| Compound | Symmetry | System | Theory | Polycrystalline transverse sound velocity [km/s] | Debye characteristic temperature from elastic data [K] |
|---|---|---|---|---|---|
| Ta2Ti3C2N3 | P-6m2, hexagonal | - | PBEsol | 3.754 | 573.2 |
| LaY4Si2O12 | C2/m, monoclinic | - | PBEsol | 3.746 | 538.8 |
| FrCsIn2S4 | C2, monoclinic | - | PET-MAD-S 1.6 (machine-learned potential) | 1.319 | 133.3 |
| La6Sb2Bi3As | C2, monoclinic | - | PET-OMat-S (machine-learned potential) | 1.925 | 195.0 |
| AlInN2 | Pmn2_1, orthorhombic | - | PBEsol | 3.815 | 542.4 |
| NaLi5TePo2 | Imm2 | - | PET-MAD-S 1.6 (machine-learned potential) | 1.825 | 203.8 |
| Rb2FeIr3As4 | C222, orthorhombic | - | PBEsol | 2.053 | 242.9 |
| Mo3Cu | P2/m | - | HSE06 | 2.916 | 398.3 |
| LuScTa2O8 | P2 | - | r2SCAN | 2.947 | 427.7 |
| CdMgSeTe | I2_12_12_1, orthorhombic | - | PBEsol | 1.705 | 183.3 |
| InGa3Al3P7 | R3m, rhombohedral | - | PBEsol | 3.609 | 433.2 |
| SrCaSnO4 | Pmc2_1, orthorhombic | - | PBEsol | 3.331 | 461.3 |
| V3CoIr2 | C2/m | - | PBEsol | 2.913 | 415.8 |
| Co5In | P-62m, hexagonal | - | PBEsol | 2.729 | 399.4 |
| Li6SbAs | P-6m2 | 1 + 1 superlattice | PBEsol | 3.088 | 389.8 |
| Rb5HBr3F | Cm, monoclinic | - | HSE06 | 1.389 | 139.7 |
| Ag4TiGeS6 | P1, triclinic | - | PBEsol | 1.615 | 195.8 |
| VWPt2 | Cmmm | - | HSE06 | 3.052 | 414.4 |
| Sc2Mn2NiRh3 | Fmmm, orthorhombic | - | SevenNet-0 (machine-learned potential) | 2.007 | 271.8 |
| GaB3As3Sb | Cm | - | PBEsol | 3.167 | 410.7 |
| Mg2SnGeAs4 | I-4, tetragonal | - | PET-OMAD-S (machine-learned potential) | 2.223 | 249.9 |
| RbKPb2S3 | Cm, monoclinic | - | PBEsol | 1.351 | 140.1 |
| Fe3GaSb2 | P6/mmm, hexagonal | - | PBEsol | 2.549 | 336.4 |
| NaCu2PSeS3 | Cm, monoclinic | - | PBEsol | 2.271 | 284.0 |
| CsRbLi4I6 | C2/m | - | PBEsol | 1.379 | 140.3 |
| Mo2WMn6Pt3 | C2/m | - | MACE-MPA-0 (machine-learned potential) | 2.553 | 351.9 |
| Mg2AsN3 | Cmc21 | - | LDA | 4.335 | 632.9 |
| Ir2Ru | Immm | - | r2SCAN | 3.583 | 489.6 |
| Cs2KRbSeS | I2_12_12_1, orthorhombic | - | PET-MAD-S 1.6+D3(BJ) (machine-learned potential) | 1.251 | 120.2 |
| Sc3In3AlGaN8 | P2/m, monoclinic | - | PET-OMat-S (machine-learned potential) | 3.914 | 574.4 |
| Zr4Si4Se3S | I4mm, tetragonal | - | LDA | 3.671 | 467.8 |
| K3TlF4 | Pm-3m, cubic | - | PBEsol | 1.972 | 243.7 |